When YFeB2 (space group No. 62) is calculated with DFT-r2SCAN, the shear elastic modulus is 113 GPa and the tensile modulus is 265 GPa. When RaSr2PbTe4 (space group No. 65) is calculated with r2SCAN+rVV10, the shear elastic modulus is 21 GPa and the tensile modulus is 53 GPa. When Ca3PdO4 (space group Cmce) is calculated with r2SCAN+rVV10, the shear elastic modulus is 64 GPa and the tensile modulus is 165 GPa. When Li2TlAl (space group No. 216) is calculated with DFT-r2SCAN, the shear elastic modulus is 28 GPa and the tensile modulus is 69 GPa. We ran DFT-r2SCAN on BiCuSn3Se5 (space group No. 156) and found that its shear elastic modulus is 25 GPa and its tensile modulus is 64 GPa. We ran r2SCAN+rVV10 on Ba3Ge (space group Cmcm) and found that its shear elastic modulus is 10 GPa and its tensile modulus is 24 GPa. When Ti3Ru2OsP3 (space group No. 38) is calculated with r2SCAN+rVV10, the shear elastic modulus is 114 GPa and the tensile modulus is 297 GPa. We ran r2SCAN+rVV10 on Sb4Se5S (space group No. 160) and found that its shear elastic modulus is 22 GPa and its tensile modulus is 55 GPa.